Computed values

- CuInSn (space group F$\bar{4}$3m, #216), [100] axis strained uniaxially by -1%: MVS density of states within about 0.2 eV of the Fermi energy 0.323 states/eV per atom, ⟨v$_{F}$⟩ 11.54 10⁵ m/s
- CaCrS$_{2}$ (space group P4/nmm, #129): DFT-PBEsol density of states within about 0.2 eV of the Fermi energy 0.318 states/eV per atom, spin polarization near E$_{F}$ -7.82 %, maximum local spin moment 3.063 μB, E$_{MCA}$ (positive: easy axis, negative: easy plane) 0.040 meV atom⁻¹, K$_{u}$ 0.315 MJ/m³, atomic orbital magnetic moment (most magnetic element) -0.023 μB
- MnBiO3 (space group Pm-3m): DFT (LDA) density of states within about 0.2 eV of the Fermi energy 0.266 states/eV per atom, spin polarization near E$_{F}$ -16.76 %, maximum local spin moment 3.563 μB [observed: MnBiO3 (monoclinic perovskite, C2): ordered moment = 3.2 μB (for Mn, 20 K, neutron powder diffraction)]
- CuO$_{2}$Zn (space group I4$_{1}$/amd, #141): DFT-PBEsol density of states within about 0.2 eV of the Fermi energy 0.530 states/eV per atom, spin polarization near E$_{F}$ -13.81 %, maximum local spin moment 0.326 μB
- C15 Zn$_{2}$Zr (space group Fd$\bar{3}$m, #227): mBEEF density of states within about 0.2 eV of the Fermi energy 1.253 states/eV per atom
- AsAu$_{3}$S$_{4}$ (space group I$\bar{4}$2m, #121): DFT (LDA) density of states within about 0.2 eV of the Fermi energy 0.199 states/eV per atom
- SnTiZn (space group P6$_{3}$/mmc, #194), lattice fixed to that of TiZnAl: PBEsol+SOC density of states within about 0.2 eV of the Fermi energy 1.028 states/eV per atom
- Zr3Pt2Si4 (space group C2/m), +1.5% biaxial strain in the (010) plane: TASK density of states within about 0.2 eV of the Fermi energy 0.256 states/eV per atom
- MoRu3Ni2 (space group Amm2), -2% uniaxial strain along [100]: HISS (remark: doubtful: the k-mesh, or the interpolation on it, may be too coarse) density of states within about 0.2 eV of the Fermi energy 0.663 states/eV per atom
- Cu$_{4}$NiPt$_{2}$Rh (space group I4/mmm, #139), (001) in-plane biaxial strain of -1.5%: WC density of states within about 0.2 eV of the Fermi energy 1.381 states/eV per atom
- CdHg$_{2}$Te$_{3}$ (space group I4/mmm, #139): DFT-r2SCAN density of states within about 0.2 eV of the Fermi energy 0.482 states/eV per atom
- MoRu$_{4}$Ti$_{5}$ (space group P4/mmm, #123), [001], [110] shear strain component = +4.5%: AM05 density of states within about 0.2 eV of the Fermi energy 0.551 states/eV per atom